We ran scalar-relativistic Hartree-Fock on the H + Rb system (two neutral atoms in free space) (lowest electronic state found, relative to the separate atoms) (remark: not checked against measurements) and found that its two-body interaction energy at 0.05 Å separation is 7145.0 eV, its two-body interaction energy at 0.07 Å separation is 4478.9 eV, its two-body interaction energy at 0.1 Å separation is 2631.8 eV, its two-body interaction energy at 0.125 Å separation is 1836.3 eV, its two-body interaction energy at 0.15 Å separation is 1337.1 eV and its two-body interaction energy at 0.2 Å separation is 770.8 eV.
When the Kr + Pd system (two neutral atoms in free space) (lowest electronic state found, relative to the separate atoms) is calculated with scalar-relativistic CCSD(T) (remark: not checked against measurements), the two-body interaction energy at 0.45 Å separation is 3398.6 eV, the two-body interaction energy at 0.5 Å separation is 2430.2 eV, the two-body interaction energy at 0.6 Å separation is 1351.2 eV, the two-body interaction energy at 0.7 Å separation is 811.8 eV, the two-body interaction energy at 0.8 Å separation is 501.1 eV and the two-body interaction energy at 0.9 Å separation is 307.1 eV.